Simulation summary

crystal & functional & remark & forward activation barrier from the adsorbed reactant [eV] \\
\hline
the reaction cyclo[C(CH2C)CHCHCHCH]* → CHCHCHCHCCH2C* on Ir(100) & optB88-vdW//rev-vdW-DF2 & the same calculation in rev-vdW-DF2 missed its lab check & 1.14 \\